Calculated properties

amorphous SiO2 with 4.1 OH per nm², band of the antisymmetric Hf-O stretch of OH bonded to Hf (mixed with the motion of the slab's own bonds; one mode per cell) at the reacting site before the step O-H* + O-Hf(OH)3* → (O)2Hf(OH)2* + H2O (earlier: HfCl4 binds at O-H and loses Cl as HCl, then H2O replaces the grafted group's Cl with OH, releasing HCl (three times)), 1.5 nm² cell by r²SCAN+rVV10 (remark: such values missed their lab check in r2SCAN+rVV10; one small patch, and a learned potential made the glass; less sure, as it couples to atoms that were held) => harmonic wavenumber 701 cm-1, harmonic wavenumber with D in place of H 672 cm-1
Si(100)-(2×1), with one H on each dimer atom, band of the rock of CH3 bonded to N (mixed with the antisymmetric deformation of CH3 bonded to N; the highest in wavenumber of 3 such; one mode per cell) at the reacting site after the step Si-H* + Mo(NtBu)2(NMe2)2 → Si-Mo(NtBu)2(NMe2)* + HNMe2, 1.2 nm² cell by r²SCAN+rVV10 (remark: the product may have lower forms) => harmonic wavenumber 1269 cm-1
a-InGaZnO$_{4}$ surface at a coverage of 6.9 OH/nm², band of the Ga-O stretch of O bonded to Ga and Mo (mixed with the symmetric Mo-O stretch of O bonded to Ga and Mo; the lower in wavenumber of 2 such; one mode per cell) at the reacting site after the step O-H* + O-MoO2Cl* → (O)2MoO2* + HCl (earlier: MoO2Cl2 binds at O-H and loses Cl as HCl), A$_{cell}$ = 1.2 nm² by DFT-PBEsol (remark: such values missed their lab check in r2SCAN+rVV10; one small patch, and a learned potential made the glass; the product may have lower forms) => harmonic wavenumber 464 cm-1
(0001)-oriented β-Si$_{3}$N$_{4}$ with 6.0 NH$_{2}$ and 6.0 NH surface species per nm², band of the antisymmetric N-H stretch of weakly hydrogen-bonded NH2 bonded to Hf and Si (one mode per cell) at the reacting site before the step N-HfCl3* + N2H4 → N-HfCl2(NHNH2)* + HCl (earlier: HfCl4 binds at N-H and loses Cl as HCl), A$_{cell}$ = 1.5 nm² by rev-vdW-DF2 (remark: such values missed their lab check in r2SCAN+rVV10) => harmonic wavenumber 3447 cm-1